| Crystal | Symmetry | System | Theory | Remark | Result |
|---|---|---|---|---|---|
| monoclinic Pt5NiGe2Si2 | Cm | -1% biaxial strain in the (001) plane | GGA-PBEsol | doubtful: it includes the strain energy of another functional's geometry | energy relative to the unstrained cell 6.195 meV/atom |
| monoclinic SnZnSeTe | Pm | -1% biaxial strain in the (001) plane | PET-OMat-S (machine-learned potential) | - | energy relative to the unstrained cell 0.972 meV/atom; mean in-plane stress, positive in tension -0.512 GPa |
| WMoGe2Si2 | Cm | -2% biaxial strain in the (010) plane | SevenNet-l3i5 (machine-learned potential) | - | energy relative to the unstrained cell 11.31 meV/atom; mean in-plane stress, positive in tension -6.437 GPa |
| L1₀-ordered AuAg | - | +3% uniaxial strain along [100] | MACE-MPA-0 (machine-learned potential) | - | energy relative to the unstrained cell 2.973 meV/atom; uniaxial stress, positive in tension 1.579 GPa |
| C54-TiSi2 | - | +3% biaxial strain in the (001) plane | PET-OMat-S (machine-learned potential) | - | energy relative to the unstrained cell 20.67 meV/atom; mean in-plane stress, positive in tension 7.394 GPa |
| trigonal In2AlSb3 | P3m1 | +1% uniaxial strain along [11-20] | PET-MAD-S 1.6 (machine-learned potential) | - | energy relative to the unstrained cell 0.625 meV/atom; uniaxial stress, positive in tension 0.609 GPa |
| monoclinic ordered Hf0.25Zr0.5Ti0.25O2 | Pm | +2.4% biaxial strain in the (001) plane | GGA-PBEsol | - | energy relative to the unstrained cell 7.999 meV/atom; mean in-plane stress, positive in tension 4.788 GPa |
| monoclinic CSi2 | C2/m | -2.4% biaxial strain in the (100) plane, other dimensions held | CHGNet 0.3.0 (machine-learned potential) | - | energy relative to the unstrained cell 12.13 meV/atom; mean in-plane stress, positive in tension -6.474 GPa |
| cinnabar-type HgSe | - | +3% biaxial strain in the (10-10) plane | r2SCAN+D3(BJ) | - | energy relative to the unstrained cell 5.493 meV/atom; mean in-plane stress, positive in tension 1.072 GPa |
| orthorhombic GeSi2 | Imm2 | +1.6% biaxial strain in the (001) plane | PW91 | - | energy relative to the unstrained cell 5.059 meV/atom; mean in-plane stress, positive in tension 2.309 GPa |
| β-tin-type InSb | I-4m2 | -0.8% biaxial strain in the (001) plane | PBE+D3(BJ) | doubtful | energy relative to the unstrained cell 1.718 meV/atom |
| PtNiSi2 | P21 | +3% biaxial strain in the (001) plane, other dimensions held | GGA-PBE | doubtful | energy relative to the unstrained cell 27.98 meV/atom |